DFT results

RaCdF4 [Cmc2_1, #36]
functional: r2SCAN meta-GGA
ΔE(VB1–VB2): 0.00 eV

BiNiO(AsO4) [P-1, #2]
functional: r2SCAN+U
mean Bader charge on bismuth atoms: 1.96 e
mean Bader charge on nickel atoms: 1.40 e
mean Bader charge on arsenic atoms: 2.82 e
mean Bader charge on oxygen atoms: -1.23 e

BaAu2GaAl [P4/nmm, #129]
functional: r2SCAN meta-GGA
calculated band gap: 0.0 eV

Ta2V3C4 [C2/m, #12]
functional: r2SCAN meta-GGA
bulk elastic modulus: 265 GPa

Sr2TiSnO6 [C2/m, #12]
functional: HSE06 hybrid DFT
calculated minimum direct energy gap: 4.69 eV
bandgap calculated with spin–orbit coupling (SOC): 4.69 eV
calculated minimum vertical band gap in the presence of SOC: 4.69 eV

NaAlGe2O6 [C2/c, #15]
functional: r2SCAN + SOC
VB spin splitting: 0.00 meV
valence-band linear Rashba/Dresselhaus spin-splitting coefficient: 0.00 eV Å
conduction-band spin splitting Δ_c: 0.00 meV
k-linear conduction-band spin-splitting coefficient: 0.00 eV Å

LaEuGa3O7 [Cmm2, #35]
functional: r2SCAN meta-GGA
electron occupation of the 2p subshell per oxygen atom: 4.9
centre of gravity of the occupied O 2p states with respect to the Fermi energy: -5.97 eV

TaMnFeCo [F-43m]
functional: r2SCAN meta-GGA
color coordinate L*: 79
CIELAB red-green coordinate a*: -2
b* (CIELAB color): 0.00
colour coordinate C* (CIELAB): 2

Ca2Pt6GaB [R-3m, #166]
functional: r2SCAN meta-GGA
interband ε_2 at 3 eV: 12
interband ε_2 at 5 eV: 5.6

LiCu2PSe4 [I-42m, #121]
functional: r2SCAN meta-GGA
heat of formation: -0.4 eV/atom

Ruddlesden–Popper La2Ag2Ti3O10
functional: r2SCAN meta-GGA
heat of formation: -2.9 eV/atom

Pt2CoGe [Fmmm]
functional: r2SCAN meta-GGA
density of states at the Fermi level with spin-orbit coupling: 0.23 per eV per atom

Pt7Ga [Fm-3m]
functional: r2SCAN meta-GGA
mean Bader charge on platinum atoms: -0.14 e
mean Bader charge on gallium atoms: 0.98 e

Cs3Cr2O8H [C2/m]
functional: r2SCAN meta-GGA
mean atomic volume: 19 Å3/atom

Sr4AuIn3 [P4/mmm]
functional: r2SCAN meta-GGA
calculated band gap: 0.0 eV

Sr6Ag5Ga [Immm, #71]
functional: r2SCAN meta-GGA
avg. Bader vol. (Sr): 21.4 Å³
avg. Bader vol. (Ag): 37.5 Å³
avg. Bader vol. (Ga): 38.9 Å³